Simulation summary

At the r²SCAN+rVV10 level, the reaction [C2H3N3]* + Mo(CO)6 → [C2H3N3]Mo(CO)5* + CO at a full inhibitor layer of 1,2,4-triazole (bound by triazole → C2H3N3*; 2.6 per nm²) on clean Mo(110) (1.54 nm² cell) (remark: not checked against measurements) shows a final-state energy with products adsorbed, relative to reactants at infinite separation of -1.41 eV and a ΔE_rxn (separated reactants → separated products) of 0.11 eV.
According to RPBE//rev-vdW-DF2, *ZnCl₂ → *ZnCl + *Cl over Ir(111) (remark: this method puts whole depositions too far uphill) has a ΔrE for separately adsorbed species of -0.34 eV.
According to RPBE//rev-vdW-DF2, the reaction Ru(acac)2(CO)* → Ru(acac)(CO)* + acac* on Ru(10-11) (acac: acetylacetonate) (remark: this method puts whole depositions too far uphill) has a ΔrE for separately adsorbed species of -0.76 eV.
According to HSE06-D3(BJ)//r²SCAN+rVV10, the reaction N-H* + HfCp2Cl2 → N-Hf(C5H5)2Cl* + HCl (HfCp2Cl2 = dichlorobis(cyclopentadienyl)hafnium) at a full inhibitor layer of acetic acid (bound by AcOH + NH2* → C2H3O2* + NH3; 4.3 per nm²) on amorphous Si₃N₄ with 4.3×10¹⁴ cm⁻² NH₂ and 4.3×10¹⁴ cm⁻² NH (1.16 nm² cell) (remark: not checked against measurements; its edge-sharing tetrahedra may be unusually reactive; one patch of a glass that a learned potential made; the slab has a lower form) has a ΔE_rxn (separated reactants → separated products) of 2.10 eV.
According to rev-vdW-DF2//r²SCAN+rVV10, the reaction BuSH → SBu* + H* (by S-H scission, opening one of the surface's Si-O bonds; BuSH = butanethiol) on amorphous SiO₂ with 4.1 Si-CH₃ groups/nm² (1.45 nm² cell) (remark: not checked against measurements; may include the release of crowding strain; one patch of a glass that a learned potential made; the slab may have a lower form) has a final-state energy with products adsorbed, relative to reactants at infinite separation of -0.04 eV.
At the r²SCAN+rVV10//rev-vdW-DF2 level, *CH₃C → *CH₂C + *H over Cu(111) (remark: not checked against measurements) shows a ΔrE for separately adsorbed species of 0.15 eV.
At the optB88-vdW//rev-vdW-DF2 level, splitting of chemisorbed CH₂NH₂ into adsorbed CH₂NH and a hydrogen adatom on Si-terminated NiSi₂(111) (remark: not checked against measurements) shows a ΔrE for separately adsorbed species of 0.08 eV.
At the r²SCAN+rVV10//rev-vdW-DF2 level, CH₂C(ads) → CHC(ads) + H(ads) on Si-terminated C54-phase TiSi₂(111) (remark: not checked against measurements) shows a ΔrE for separately adsorbed species of 0.36 eV.
According to optB88-vdW//rev-vdW-DF2, the reaction CH2NH* → CH2N* + H* on Rh(111) (remark: not checked against measurements) has a ΔrE for separately adsorbed species of -0.14 eV.
According to r²SCAN+rVV10//rev-vdW-DF2, the reaction TaCpN(CO)* → TaCpN* + CO* on N-terminated ε-TaN(10-11) (remark: this method puts whole depositions too far uphill) has a ΔrE for separately adsorbed species of 0.11 eV.
At the r²SCAN+rVV10//rev-vdW-DF2 level, *WOBr₂ → *WOBr + *Br over W(110) (remark: this method puts whole depositions too far uphill) shows a ΔrE for separately adsorbed species of -1.06 eV.
According to r²SCAN on r²SCAN+rVV10 geometries, the reaction Si-C + H2O → Si-OH + H-C of one molecule with one Si-C bond in Si₃₂C₁₆O₄₈H₃₂ supercell representing OSG (SiCOH) with one CH₂ bridge per three oxygen bridges (at one 1.86 Å bond picked for a low transition state, with the attacked Si bonded to 3 O and 1 C, and the leaving C to 2 H and 2 Si at angles of 110°, 110° and 112° to the bond) (remark: the same calculation in r2SCAN+rVV10 missed its lab check on reaction energies; the glass is a bond-switching model) has a net reaction energy E_rxn (reference: molecule in vacuum and empty glass matrix, negative values favorable) of -0.74 eV.
At the optB88-vdW//rev-vdW-DF2 level, the reaction CH2C(CH)O* → CH2CO* + CH* on Ni(111) (remark: not checked against measurements) shows a ΔrE for separately adsorbed species of -0.16 eV.
At the r²SCAN+rVV10//rev-vdW-DF2 level, *SiHCH₂CHCH₂ → *SiCH₂CHCH₂ + *H on the Co/Si-terminated CoSi₂(110) facet (remark: not checked against measurements; the surface itself rearranges) shows a ΔrE for separately adsorbed species of -0.01 eV.
At the optB88-vdW//r²SCAN+rVV10 level, the reaction [C2H3O2]* + Ru(tmm)(CO)3 → [C2H3O2]Ru(tmm)(CO)2* + CO (Ru(tmm)(CO)3 = tricarbonyl(trimethylenemethane)ruthenium) at a full inhibitor layer of acetic acid (bound by AcOH → C2H3O2* + ½ H2; 6.8 per nm²) on clean Co(0001) (1.47 nm² cell) (remark: not checked against measurements) shows a final-state energy with products adsorbed, relative to reactants at infinite separation of 0.68 eV.
According to optB88-vdW//rev-vdW-DF2, the elementary step *SiH₄ + *F → *SiH₃ + *HF on the Si-terminated RhSi(011) surface (MnP structure, b < a < c) (remark: not checked against measurements) has a ΔrE for separately adsorbed species of 0.70 eV.